r2SCAN+rVV10 and r2SCAN run on Cd2HgS2Se (Cmc2_1) finished: dominant Raman mode frequency = 50 1/cm, integrated intensity of the strongest Raman line as a percentage of the total = 13, absolute Raman scattering efficiency of the strongest line = 130 ×10⁻⁹ per cm per sr, summed Raman efficiency ΣS_i (all peaks) = 1000 ×10⁻⁹ per cm per sr, ⟨ε∞⟩ = 6.80
HSE run on ErLiO2 (P2_1/c), hole-type charge carriers finished: largest ratio of power factor to scattering time at room temperature = 54 ×10¹⁰ W/(m K² s), largest ratio of power factor to scattering time at 600 K = 71 ×10¹⁰ W/(m K² s), largest ratio of power factor to scattering time at 900 K = 73 ×10¹⁰ W/(m K² s)